First-principles data

According to RPBE//r²SCAN+rVV10, the reaction H(g) → H(surface) on Si(111) slab with H surface coverage of 1.3 atoms per square nanometre, built from the bare (2×2) surface with adatoms and rest atoms (1.53 nm² cell) (remark: r2SCAN+rVV10 missed its lab check on metals) has a mean reaction energy between zero coverage and this coverage of -3.02 eV.

According to r²SCAN+rVV10, rock salt GaN with Ca on 4.17% of the cation sites and Si on 4.17% of the cation sites (stress-free, one quasi-random Ga44Ca2Si2N48 cell) has a mean Bader charge on Ga atoms of 1.75 e, a mean Bader charge on Si atoms of 3.09 e, a mean Bader charge on Ca atoms of 1.42 e and a mean Bader charge on N atoms of -1.79 e.

According to rev-vdW-DF2, the step HCOOH* + F* → HCOO* + HF* on Mo(110) with a preadsorbed F coverage of 7.1 nm⁻² (1.12 nm² cell) (remark: this method missed its lab check on clean surfaces' barriers; the layer rearranges into a higher form than its reference, and a lower one may exist) has an activation energy relative to the separately adsorbed reactants of 0.40 eV and a coverage-induced shift of the transition-state energy from its clean-surface value, both relative to the gas phase of 0.68 eV.

According to scalar-relativistic LDA, a pair of neutral B and S atoms in vacuum (lowest electronic state found, relative to the separate atoms) (remark: not checked against measurements) has a two-body interaction energy at 0.7 Å separation of 88.84 eV, a two-body interaction energy at 0.8 Å separation of 56.69 eV, a two-body interaction energy at 0.9 Å separation of 33.71 eV, a two-body interaction energy at 1 Å separation of 17.62 eV, a two-body interaction energy at 1.1 Å separation of 7.006 eV and a two-body interaction energy at 1.2 Å separation of 0.366 eV.

According to r2SCAN meta-GGA, an extra Mo atom in fluorosilicate glass (SiOF) with 7% F (charge 0, mean over cells' lowest sites) (remark: the glass is a bond-switching model) has a net atomic charge of Mo from Bader analysis of 1.06 e and a spin moment of the whole cell (N↑ − N↓) of 4 μB.

At the PBEsol ΔSCF on HSE06 geometries level, an O atom (bonded to 1 Si at 1.59 Å and 1 Al at 1.78 Å with an angle of 132°; 2.7 Å from the defect's centre; 1.3 Å into the amorphous SiO2 from the interface) at an O vacancy (charge 0; 1.2 Å into the amorphous Al2O3 from the interface) in a stack of a-Al₂O₃-coated a-SiO₂ (remark: atoms' shifts narrowly missed their lab check; one small model of the interface; includes this model's interface dipole) shows a ΔBE(O 1s) vs. the interior mean of defect-free amorphous Al₂O₃ of -1.04 eV, an initial-state component of the O 1s binding-energy shift, referenced to the average peak position inside the pristine a-Al₂O₃ of -0.99 eV and a final-state contribution to the O 1s core-level shift relative to the mean line inside defect-free amorphous Al₂O₃ of -0.05 eV.

According to HISS, interstitial O in amorphous InGaZnO4 of low density (5.24 g/cm³) (at a site where it rests at charge 0 as a peroxide ion, with O bonded to Ga at 1.91 Å, Ga at 1.95 Å, and O bonded to In at 2.17 Å) (remark: a learned potential made the glass; not checked against measurements, and a related check on crystals missed; a single hole may be bound too weakly; one site in one model; a lower form of another sort isn't counted) has a transition level ε(0/−) measured down from the CBM of 1.05 eV, a transition level ε(−/2−) measured down from the CBM of 1.60 eV, a transition level ε(0/−) measured from the VBM of 2.43 eV and a transition level ε(−/2−) measured from the VBM of 1.87 eV.

According to rev-vdW-DF2, P_Ta in Al₃Ta(110) (Al-terminated, site depth 1.3 Å) (P relaxes off the site) (remark: this method missed its lab check on pure metals) has an energy change on replacing one tantalum atom with phosphorus drawn from gaseous PH₃ less 3/2 H₂, the removed atom going to solid tantalum of 1.40 eV and a segregation energy ΔE_seg referenced to a like site 4.0 Å beneath the surface (negative values favour this site) of -0.20 eV.

According to HSE06 hybrid DFT, interstitial O in amorphous Ga-Zn oxide (Ga:Zn = 1:1) (at a site where it rests at charge 0 as a peroxide ion, with O bonded to Zn at 1.96 Å, Zn at 1.98 Å, and O bonded to Ga at 1.91 Å, Zn at 2.17 Å, Fermi level at the conduction band minimum, against ½O2) (remark: a learned potential made the glass; not checked against measurements, and a related check on crystals missed; a single hole may be bound too weakly; one site in one model) has a charged-state formation energy (q = -1) of -0.10 eV.

At the ωB97M-V//ωB97X-D3(BJ) level, the gas-phase dissociative ionization e⁻ + Mo(cod) → Mo⁺ + cod + 2 e⁻ (cod: 1,5-cyclooctadiene) (remark: not checked against measurements; far from the other functionals) shows a thermochemical threshold at 0 K of 8.48 eV.

At the r²SCAN on r²SCAN+rVV10 geometries level, an O atom (bonded to C and Co; one of 6 alike) of gaseous tris(acetylacetonato)cobalt (Co(acac)3) (isolated molecule) shows a Bader charge on O in the ground state of -1.11 e and a Q_Bader of O (final state, incl. core-hole charge) of -0.69 e.

According to r²SCAN+rVV10, one Cl adatom on unsupported pentagonal single-layer PdSe₂ (remark: such values missed their lab check) has a transition level ε(+/0) measured from the VBM of -0.22 eV, a transition level ε(+/0) measured down from the CBM of 1.83 eV, an ε(+1/0) vs. vacuum of -5.84 eV, a transition level ε(0/−) measured from the VBM of 1.08 eV, a transition level ε(0/−) measured down from the CBM of 0.54 eV and an ε(0/-1) vs. vacuum of -4.54 eV.

At the r²SCAN+rVV10 level, a free-standing (100) slab of antipolar orthorhombic (Pbca) ZrO₂ with 6 cation layers (indexed on a 10.1 × 5.3 × 5.1 Å cell, with 2 NH3 taken up on each face per 27 Å² cell) (remark: not checked against measurements; sensitive to the arrangement of H; the k-mesh can miss a band edge) shows an average ionization potential of the two surfaces of 4.65 eV.

According to rev-vdW-DF2//r²SCAN+rVV10, the reaction HfCp(NMe2)3 → Hf(C5H5)(NMe2)2* + NMe2* (HfCp(NMe2)3 = (cyclopentadienyl)tris(dimethylamido)hafnium) at a full inhibitor layer of butanoic acid (bound by nPrCOOH → C4H7O* + O* + ½ H2; 4.0 per nm²) on bare (110) face of tungsten (1.48 nm² cell) (remark: not checked against measurements; from a constrained structure, not a true saddle) has a ΔETS (vs. separated reactants) of 2.62 eV, an ETS − EIS, with the adsorbed state as initial state (IS) of 3.49 eV and a ΔETS = ETS(with inhibitor) − ETS(without inhibitor), best site on each surface of 5.00 eV.

At the PBEsol ΔSCF on r²SCAN+rVV10 geometries level, a surface Ti atom (bonded to 5 N, and to N of the adsorbate; 0.1 Å below the adsorbate-free surface's top heavy atom; one of 2 alike) beside intact adsorbed SiH(NMe2)3 on clean TiN(100) slab (coverage 0.86 per nm²) (remark: its lab check passed, but had no case like this; its calibration, in a metal, may not carry over) shows an EB(Ti 2p3/2) (EF = 0, calibrated to one experimental line) of 454.74 eV.

At the rev-vdW-DF2 level, Ir(211): CHCCHC* → 2 CHC* shows a breaking C–C bond length in the transition state of 2.15 Å, an absolute value of the transition-state imaginary frequency, frozen slab of 426 cm⁻¹, a net charge on the adsorbate at the saddle point (Bader partitioning) of -0.71 e and a ΔE_ZPE‡ for the forward reaction of -0.10 eV.

At the RPBE//rev-vdW-DF2 level, c-[C(CH₂CH₃)CH(O)CHCHCHCH]* + O* → c-[C(CH₂CH₂)CH(O)CHCHCHCH]* + OH* on Ru(101̄5) (remark: not checked against measurements) shows an energy change of the surface reaction, each species adsorbed on its own of 0.09 eV.

According to RPBE//rev-vdW-DF2, the reaction 1/2 [RhCl(CO)2]2(g) + 3/2 H2O2(g) → Rh(s) + 2 CO2(g) + HCl(g) + H2O(g) (remark: this method missed its lab check, putting depositions too far uphill) has an electronic reaction energy ΔEr of -4.97 eV, a ΔG_rxn (200 °C, each gas at 1 bar) of -6.17 eV, a ΔG_rxn (300 °C, each gas at 1 bar) of -6.40 eV and a ΔG_rxn (400 °C, each gas at 1 bar) of -6.62 eV.

At the scalar-relativistic r²SCAN level, a pair of neutral P and W atoms in vacuum (lowest electronic state found, head-on collision, by centre-of-mass energy) (remark: not checked against measurements) shows an apsis of the collision at 1000 eV of 0.571 Å and an apsis of the collision at 3000 eV of 0.4023 Å.

According to r²SCAN+rVV10, (2,4-dimethylpentadienyl)(ethylcyclopentadienyl)ruthenium adsorbed on bare RuAl(110) (coverage 1.00 per nm², intact) (remark: partly dissociated, with a bond stretched by over 18%) has an energy cost of deforming the surface to its adsorbed geometry of 0.86 eV, an energy cost of distorting the adsorbate from its free geometry to its adsorbed geometry of 8.10 eV, an adsorbate-surface interaction energy E_int at the adsorbed geometry of -11.77 eV and an Ec^nl contribution to E_ads of -1.32 eV.

At the r2SCAN meta-GGA level, a Hf-site vacancy (V_Hf) in Al₃Hf (space group I4/mmm) (D022 structure) (remark: not checked against measurements) shows an activation volume of migration in the basal plane of 0.3 Å^3, an effective attempt frequency from the Vineyard formula, within the basal plane of 68 THz and a magnitude of the imaginary frequency at the saddle point for basal-plane migration of 2.1 THz.

According to ωB97M-V without VV10//ωB97X-D3(BJ), gaseous InMeI (name: iodo(methyl)indium) (remark: not checked against measurements) has an average static electronic dipole polarizability of 14.6 Å^3.

According to ωB97X-D3(BJ), the reactant complex of the gas-phase reaction HfCp2Cl2 + SiH3OSiOSiH3 → Hf(SiCl(OSiH3)2)Cp2Cl (singlet; second reactant: a molecular model of a twofold Si, which is a silylene; surface modeled: silica) has a Hf-Cl bond length (bond that breaks during the reaction) of 2.44 Å, a Mayer bond order (MBO) of the Hf–Cl bond cleaved during the reaction of 0.85, a Hf-Si internuclear distance for the bond formed in going from reactants to products of 4.05 Å, a Mayer bond order of the new Hf–Si bond made by the reaction of 0.08, a Si-Cl internuclear distance for the bond formed in going from reactants to products of 2.92 Å and a Mayer bond order of the new Si–Cl bond made by the reaction of 0.17.

According to HSE06 hybrid DFT, an Al-site vacancy (V_Al) in θ-Al₂O₃ (space group C2/m) (charge +2, spin 3/2, on the Al site with 4 O at a mean 1.77 Å, about C1 symmetry, nucleus: O with 2 Al at 1.90 Å, with the most spin) (remark: a lower, rearranged state exists; the state is in doubt; the ground state is unsure) has a ¹⁷O principal hyperfine coupling constant (smallest in magnitude) of 29.0 MHz, a ¹⁷O principal hyperfine coupling constant (middle by magnitude) of 29.6 MHz, an oxygen-17 hyperfine interaction tensor eigenvalue farthest from zero of -104 MHz and a core-polarisation term of the isotropic ¹⁷O HFCC of 37.5 MHz.